Simulation summary

According to PBE0-D3(BJ), the gas-phase reaction InMe2(vinyl) → InMe2 + vinyl (remark: not checked against measurements) has a BDE_298 of 288.8 kJ mol⁻¹ and a ΔS_rxn at 298 K and 1 bar of 169 J/(mol K). At the ωB97M(2)//PBE0-D3(BJ) level, the gas-phase reaction Cu(nacnac)(CNMe) → Cu(nacnac) + CNMe (CNMe: methyl isocyanide, nacnac: N,N'-dimethyl-2,4-pentanediiminato) (remark: this method missed its lab check) shows a BDE_298 of 160.1 kJ mol⁻¹. At the r2SCAN-D4//PBE0-D3(BJ) level, the gas-phase reaction Ti(MeCp)F3 → Ti(MeCp)F2 + F shows a BDE_298 of 549.6 kJ mol⁻¹. According to CCSD(T)//PBE0-D3(BJ), the gas-phase reaction Si(GeH3)F3 → SiF3 + GeH3 has a BDE_298 of 333.1 kJ mol⁻¹. According to ωB97M(2)//PBE0-D3(BJ), the gas-phase reaction ZrCl(OiPr)3 → Zr(OiPr)3 + Cl (remark: not checked against measurements) has a BDE_298 of 505.7 kJ mol⁻¹. At the r2SCAN-D4//PBE0-D3(BJ) level, the gas-phase reaction Si(NMe2)3(OH) → Si(NMe2)3 + OH (remark: not checked against measurements) shows a BDE_298 of 531.1 kJ mol⁻¹. According to PBE0-D3(BJ), the gas-phase reaction CF2 → CF + F has a BDE_298 of 509.7 kJ mol⁻¹ and a ΔS_rxn at 298 K and 1 bar of 131 J/(mol K). At the r2SCAN-D4//PBE0-D3(BJ) level, the gas-phase reaction CaI2 → CaI + I (remark: not checked against measurements) shows a BDE_298 of 357.6 kJ mol⁻¹. According to r2SCAN-D4//PBE0-D3(BJ), the gas-phase reaction Zn(nBu)Cl → ZnCl + nBu (remark: the same calculation in ωB97M-V missed its lab check) has a BDE_298 of 273.4 kJ mol⁻¹. At the CCSD(T)//PBE0-D3(BJ) level, the gas-phase reaction TiCp(NMe2)3 → Ti(NMe2)3 + Cp (remark: not checked against measurements) shows a BDE_298 of 363.8 kJ mol⁻¹. At the ωB97M(2)//PBE0-D3(BJ) level, the gas-phase reaction MgEt2 → MgEt + Et (remark: not checked against measurements) shows a BDE_298 of 231.8 kJ mol⁻¹. According to ωB97M-V//PBE0-D3(BJ), the gas-phase reaction WCl5 → WCl4 + Cl (remark: spin-orbit coupling is treated only roughly) has a BDE_298 of 255.6 kJ mol⁻¹, a ΔG_rxn at 298 K and 1 bar of 215 kJ mol⁻¹, a ΔG_rxn at 500 K and 1 bar of 188 kJ mol⁻¹ and a ΔG_rxn at 700 K and 1 bar of 161 kJ mol⁻¹. At the r2SCAN-D4//PBE0-D3(BJ) level, the gas-phase reaction Al(NEt2)3 → Al(NEt2)2 + NEt2 (remark: not checked against measurements) shows a BDE_298 of 349.5 kJ mol⁻¹. According to CCSD(T)//PBE0-D3(BJ), the gas-phase reaction SiF4(NMe3) → SiF4 + NMe3 (remark: not checked against measurements) has a BDE_298 of 48.8 kJ mol⁻¹. At the CCSD(T)//PBE0-D3(BJ) level, the gas-phase reaction NH2Br → NHBr + H (remark: not checked against measurements) shows a BDE_298 of 390.4 kJ mol⁻¹. According to ωB97M-V//PBE0-D3(BJ), the gas-phase reaction Sn(nBu)Cl3 → SnCl3 + nBu has a BDE_298 of 279.0 kJ mol⁻¹, a ΔG_rxn at 298 K and 1 bar of 222 kJ mol⁻¹, a ΔG_rxn at 500 K and 1 bar of 180 kJ mol⁻¹ and a ΔG_rxn at 700 K and 1 bar of 139 kJ mol⁻¹. According to CCSD(T)//PBE0-D3(BJ), the gas-phase reaction Ga(NH2)(NMe2)2 → Ga(NMe2)2 + NH2 (remark: not checked against measurements) has a BDE_298 of 373.3 kJ mol⁻¹. According to ωB97M(2)//PBE0-D3(BJ), the gas-phase reaction ReCp(CO)2(PH3) → ReCp(CO)2 + PH3 (remark: not checked against measurements) has a BDE_298 of 244.4 kJ mol⁻¹. According to CCSD(T)//PBE0-D3(BJ), the gas-phase reaction RhCp(CO)(N2) → RhCp(CO) + N2 (remark: not checked against measurements; a ground state's spin is unsure) has a BDE_298 of 106.0 kJ mol⁻¹. At the r2SCAN-D4//PBE0-D3(BJ) level, the gas-phase reaction In(allyl)3 → In(allyl)2 + allyl (remark: not checked against measurements) shows a BDE_298 of 147.1 kJ mol⁻¹. According to r2SCAN-D4//PBE0-D3(BJ), the gas-phase reaction AlH2(NEtMe) → AlH2 + NEtMe (remark: not checked against measurements) has a BDE_298 of 367.2 kJ mol⁻¹. At the CCSD(T)//PBE0-D3(BJ) level, the gas-phase reaction Hf(NMe2)3(acac) → Hf(NMe2)3 + acac (acac: acetylacetonato) (remark: not checked against measurements) shows a BDE_298 of 536.5 kJ mol⁻¹. According to r2SCAN-D4//PBE0-D3(BJ), the gas-phase reaction ZnHBr → ZnBr + H has a BDE_298 of 323.1 kJ mol⁻¹. According to CCSD(T)//PBE0-D3(BJ), the gas-phase reaction MoF(OH)4 → Mo(OH)4 + F has a BDE_298 of 446.9 kJ mol⁻¹. At the PBE0-D3(BJ) level, the gas-phase reaction YCp2(iBu) → YCp2 + iBu (remark: not checked against measurements) shows a BDE_298 of 275.4 kJ mol⁻¹ and a ΔS_rxn at 298 K and 1 bar of 216 J/(mol K). At the ωB97M(2)//PBE0-D3(BJ) level, the gas-phase reaction MoF5(OEt) → MoF5 + OEt (remark: not checked against measurements) shows a BDE_298 of 278.2 kJ mol⁻¹. According to ωB97M(2)//PBE0-D3(BJ), the gas-phase reaction GaMe2(NHtBu) → GaMe2 + NHtBu (remark: not checked against measurements) has a BDE_298 of 370.7 kJ mol⁻¹. At the ωB97M(2)//PBE0-D3(BJ) level, the gas-phase reaction ZnH(NMe2) → Zn(NMe2) + H shows a BDE_298 of 344.6 kJ mol⁻¹. According to CCSD(T)//PBE0-D3(BJ), the gas-phase reaction Sb(tBu)3 → Sb(tBu)2 + tBu has a BDE_298 of 205.1 kJ mol⁻¹. According to ωB97M(2)//PBE0-D3(BJ), the gas-phase reaction TiF4(NH2Me) → TiF4 + MeNH2 (remark: not checked against measurements) has a BDE_298 of 87.9 kJ mol⁻¹. According to ωB97M-V//PBE0-D3(BJ), the gas-phase reaction Sn(acac)2 → Sn(acac) + acac (acac: acetylacetonato) (remark: not checked against measurements) has a BDE_298 of 351.5 kJ mol⁻¹, a ΔG_rxn at 298 K and 1 bar of 288 kJ mol⁻¹, a ΔG_rxn at 500 K and 1 bar of 244 kJ mol⁻¹ and a ΔG_rxn at 700 K and 1 bar of 201 kJ mol⁻¹. According to PBE0-D3(BJ), the gas-phase reaction Ti(NCO)(NMe2)3 → Ti(NMe2)3 + NCO (remark: not checked against measurements) has a BDE_298 of 474.5 kJ mol⁻¹ and a ΔS_rxn at 298 K and 1 bar of 170 J/(mol K).